Calculated properties

[G0W0 with spin-orbit coupling] cubic rubidium hexafluorotitanate: calculated energy band gap = 9.71 eV